r2SCAN predicts that monoclinic Al3Si3Ta4 (P2/m, no. 10) (SL with (m, n) = (1, 1)) has an E_f of -0.27 eV atom⁻¹.

HSE06 predicts that tetragonal F8K2LaLu (P4/mmm, no. 123) (SL with (m, n) = (2, 2)) has a computed bandgap of 8.46 eV.

MACE-MPA-0+D3(BJ) (machine-learned potential) predicts that orthorhombic AuLa2LiO2STe (Pmm2, no. 25) (SL with (m, n) = (1, 1)) has a V/N of 19.1 A^3/atom.

PBEsol predicts that BAl2PSb2 (Imm2) has a V/N of 21.9 A^3/atom.